Simulation summary

Compound; Symmetry; Case; Functional; Remark; Result
Si(001)-2×1 surface without adsorbates; -; band of the wag of AsH2 bonded to Si (one mode per cell) at the reacting site after the step AsH3(g) → AsH2* + H* (at the two atoms of one dimer (bare Si and bare Si)), 2.4 nm² per periodic cell; r2SCAN+rVV10; the product may have lower forms; "ω_harm 599 cm^-1; harmonic vibrational frequency upon H-to-D isotopic substitution 447 cm^-1"
quartz (silicon dioxide); P3221, no. 154; sulfur–carbon complex (S_{O}–C_{Si}), charge 0, C1 symmetry, local vibrational mode: the 2nd highest of 3, in a phonon gap; PBEsol at r2SCAN's lattice; "its lab check passed, but had no case like this; may lie within the host's longitudinal optical band"; harmonic vibrational wavenumber 884 cm^-1